First-principles data

PET-MAD-S 1.6 (machine-learned potential) run on CdI2-type HfTe₂, point defect Se_Te, 1 out of 18 (remark: doubtful: it includes the strain energy of another functional's geometry) finished: substitution energy = -0.78 eV
TM run on strontium uranium nickel oxide (Sr₂UNiO₆) (space group #225) finished: E_f = -2.74 eV/atom
DFT-HSE06 run on TlGeSbBr6 (space group P312) finished: lattice parameter a = 7.241 Å, unit-cell parameter c = 7.429 Å, ρ_calc = 4.323 g/cm3, avg. NN distance rNN = 2.879 Å, minimum distance between any two atoms = 2.816 Å
EAM (force field) run on W5Ag3 (space group Immm) (remark: doubtful: it relaxed to a cell whose proportions differ from the given one's by over 8%) finished: frequency of the lowest Γ-point optical mode (negative values denote imaginary frequencies) = 50.26 cm^-1
DFT-PBEsol run on Hg₈N₄ICl₃ (space group #164) finished: average electron effective mass = 0.31 m_e
DFT-r2SCAN run on intermetallic Y₃CuAl₃ (space group #2), point defect V_Cu⁰, 28 atoms per supercell, pure elements as reference finished: E_f = 1.86 eV
DFT (LDA) run on intermetallic Ti₂TaMoAl₈ (space group #25), point defect Fe_Al (site 3 of 8), 1 out of 16 finished: DOS near EF (about ±0.4 eV) = 0.558 states/eV per atom, spin polarization near EF = 1.21 %, net spin magnetization integrated over the cell = 0.615 Bohr magnetons, highest spin moment of any atom = 0.666 Bohr magnetons
mBEEF run on Rb2AgFeF6 (space group Fm-3m), Mg substituting for Ag, 1 in 4 (remark: not the ground state; doubtful: it includes the strain energy of another functional's geometry) finished: substitution energy = -4.65 eV
r2SCAN+rVV10+SOC run on Ag8CuIn3 (space group P3m1), neutral Ag-on-Cu antisite, 48-atom cell (remark: doubtful: the cells may differ in a second way, such as a distortion that only some of them made, so their differences needn't come from the stated change) finished: DOS near EF (about ±0.4 eV) = 0.260 states/eV per atom
DFT-HSE06 run on Ruddlesden-Popper Ba2ZrO4 (space group I4/mmm), Ti substituting for Zr, 1 in 5 finished: substitution energy = 0.83 eV
mBEEF run on iridium indium bismuth oxide (IrIn₂BiO₈) (space group #65), (010)-oriented surface, 10.4 Å thick (remark: not the ground state; doubtful: it includes the strain energy of another functional's geometry) finished: surface energy σ = 0.50 J/m²
GAM run on infinite-layer CuBaO₂ finished: DOS near EF (about ±0.4 eV) = 0.378 states/eV per atom
DFT (LDA) run on Hf2Ge (space group I4/mcm), (101) surface, 6.1 Å film finished: DOS near EF (about ±0.2 eV) = 0.945 states/eV per atom
DFT-r2SCAN run on YSi (space group Cmcm) finished: V/N = 21.8 Å³/atom
DFT-PBEsol run on Cs₄N₆BrCl (space group #65) (remark: doubtful) finished: harmonic mean of the directional hole effective masses = 2.869 m_e
SCAN+rVV10 run on intermetallic CaMgYZn (space group #99) (remark: doubtful: it includes the strain energy of another functional's geometry) finished: E_f = -0.22 eV/atom
DFT-r2SCAN run on scandium indium nitride (ScIn₂N₃) (space group #71), point defect Sc_In⁰, 30-atom supercell finished: calculated largest gap near EF = 1.579 eV, calculated HOMO-LUMO gap = 1.579 eV
DFT-HSE06 run on intermetallic Hf₅In₃ (space group #193), point defect V_Hf⁰ (8-fold site), supercell size: 32 atoms, chemical potential limit: In-rich (remark: doubtful: it includes the strain energy of another functional's geometry) finished: E_f = 1.70 eV
DFT-PBEsol run on trigonal Te, point defect Teᵢ⁰, 27-atom supercell finished: maximum change in position of a host atom = 1.022 Å
DFT-HSE06 run on intermetallic TiCoAl₄ (space group #38) finished: DOS near EF (about ±0.2 eV) = 0.409 states/eV per atom
PET-OMat-S (machine-learned potential) run on Co2PdNi5 (space group R3m) (remark: without LO-TO splitting) finished: maximum zone-center phonon frequency (no LO-TO splitting) = 292 cm^-1
PET-OMat-S (machine-learned potential) run on intermetallic CaLa₂Ni₄Ga₂ (space group #12) (remark: without LO-TO splitting) finished: maximum zone-center phonon frequency (no LO-TO splitting) = 258 cm^-1
vdW-DF3-opt2 run on cadmium tin oxide (CdSn₇O₈) (space group #25), isolated sheet, 1-layer (remark: doubtful) finished: ionisation energy = 5.46 eV
DFT-HSE06 run on intermetallic Au₄Ag₄Sn(110) surface (space group #139), 6.3 Å thick finished: work function Φ = 4.42 eV
DFT-PBEsol run on HfAg, (001) film, about 13 Å thick, with Zr for the outermost Hf finished: DOS near EF (about ±0.2 eV) = 0.995 states/eV per atom
DFT-PBEsol run on Y4TaN5 (space group I4), O substituting for N (6-fold site), 1 in 20 finished: substitution energy = -2.22 eV
mTASK run on RhSbS₃ (space group #11), isolated sheet, 3 layers thick finished: calculated Eg (direct) = 0.838 eV
DFT-r2SCAN run on Sc4RhPt2Pd (space group R-3m), neutral Sc vacancy (next to 3 Pd, 4 Pt and 1 Rh), 32-atom cell finished: DOS near EF (about ±0.4 eV) = 0.539 states/eV per atom
DFT-r2SCAN run on MgAg3ZnGa (space group P21/m), neutral Ga-on-Zn antisite, 36-atom cell, from the pure elements finished: E_f = 0.10 eV
PBEsol+SOC run on intermetallic MnCo₅ (space group #123) finished: calculated band gap = 0.00 eV
DFT-r2SCAN run on chromium rhodium nitride (Cr₂RhN) (space group #187) finished: lattice parameter a = 2.664 Å, unit-cell parameter c = 6.726 Å
BEEF-vdW run on zirconium titanium niobium nitride (Zr₃Ti₃NbN₇) (space group #8), point defect O_N (site 1 of 7), 1 out of 21 (remark: doubtful: it includes the strain energy of another functional's geometry) finished: substitution energy = -1.89 eV